Computed values

Calculations on a nanosheet of B$_{7}$N$_{4}$P$_{3}$ in Cm (1 layer) with r²SCAN+D3(BJ) yield a formation energy of -0.37 eV atom⁻¹. With r²SCAN, we obtain for Ag$_{2}$LuO$_{4}$ in I4$_{1}$/a a formation energy of -1.50 eV atom⁻¹. Calculations on hexagonal ditungsten trinitride with HSE06+D3(BJ) (remark: doubtful: it includes the strain energy of another functional's geometry) yield a formation energy of -0.01 eV atom⁻¹. Calculations on SnInAu in F-43m with SCAN+rVV10 (remark: doubtful: it includes the strain energy of another functional's geometry) yield a formation energy of -0.27 eV atom⁻¹.